Calculated properties

When tetragonal Pr₂O₂Te(102) with an orthorhombic TiGe₂(111) overlayer is calculated with r2SCAN+rVV10 with HSE06 band edges (remark: this method failed a lab check: a barrier's change between two metals on one substrate; 4f levels left out), the n-SBH is 1.35 eV and the p-SBH is 0.90 eV. When the AgTaO₃–NaTaO₃ heterointerface (substrate: AgTaO₃(001)) is calculated with a dielectric-dependent hybrid + spin-orbit coupling, the valence-band edge of AgTaO₃ above that of NaTaO₃ is 0.814 eV, the theoretical band gap E_g of AgTaO₃ is 3.324 eV and the theoretical band gap E_g of NaTaO₃ is 4.349 eV. When bct In(110) deposited on rhombohedral LaAlO₃(01-12) is calculated with r2SCAN+rVV10, the minimum atom–atom distance between film and substrate is 2.18 Å. We ran r2SCAN+rVV10 on P63/mmc La(0001) on I-42d AgAlTe2(101) (remark: this method failed a lab check: work of separation) and found that its work of separation per unit area is 1.77 J m⁻².